DFT results

Crystal & Symmetry & System & Theory & Remark & Result \\
\hline
MgSc2MnO6 & R-3, rhombohedral & Ca substitutional on Mg (Ca_Mg), 1 of 4 replaced & HSE06 & - & theoretical largest eigenvalue gap in the neighborhood of the Fermi level 3.869 eV; theoretical ε(lowest unoccupied) − ε(highest occupied) 3.869 eV; net spin magnetisation per cell 12 Bohr magnetons; largest atomic spin magnetic moment 2.769 Bohr magnetons \\
AuSn2Sb & R-3m & (10-10) surface, 3.6 Å film & HSE06 & doubtful & work function Φ 4.30 eV \\
Y2CuZnAs2O2 & P-4m2, tetragonal & Ag substitutional on Zn (Ag_Zn), 1 of 4 replaced & r2SCAN & - & density of states N(E) averaged over approximately E_F ± 0.4 eV 0.237 states/eV per atom \\
Sr2CaP4 & Fdd2, orthorhombic & (010) surface plane, 4.3-Å-thick slab & SCAN & doubtful: it includes the strain energy of another functional's geometry & surface energy per unit area 0.60 J/m2 \\
CuAuSn & F-43m & neutral Sn vacancy, 24-atom cell, from the pure elements & PET-OMat-S (machine-learned potential) & - & formation enthalpy 1.66 eV \\
TiFeCuAl & F-43m, cubic & (110) surface plane, 4.1-Å-thick slab & LDA & - & density of states N(E) averaged over approximately E_F ± 0.2 eV 1.101 states/eV per atom \\
CaIn2Ge2 & P-3m1, trigonal & La substitutional on Ca (La_Ca), 1 of 6 replaced & r2SCAN & - & density of states N(E) averaged over approximately E_F ± 0.4 eV 0.194 states/eV per atom \\
MgZn6Ga2 & Immm, orthorhombic & - & PBEsol & - & V/N 16.0 Å3/atom \\
Pd5S2 & C2/c & (001) surface, 13.4 Å film & HSE06 & - & density of states N(E) averaged over approximately E_F ± 0.2 eV 0.302 states/eV per atom \\
LaGaAl2O6 & P-1, triclinic & - & PBEsol & - & effective mass of electrons 0.43 m_0 \\
La2Pd6Al & P-3m1 & - & PET-OMat-S (machine-learned potential) & - & V/N 19.4 Å3/atom \\
Sn3SeTe2 & P-3m1, trigonal & (11-20) surface plane, 8.7-Å-thick slab & PBEsol & - & CBM depth below vacuum 4.05 eV \\